wurtzite AlN [P63mc], Li on Al's site, charge -1, spin 1/2, about C3v symmetry, nucleus: N with 4 Al at 1.89 to 1.91 Å, 2.88 Å from the atom with the most spin, mean of 3 alike by r²SCAN on HSE06 geometries => quadrupole coupling eQVzz/h of ¹⁴N 0.18 MHz, net spin on the atom (in its Voronoi cell) 0.044 electrons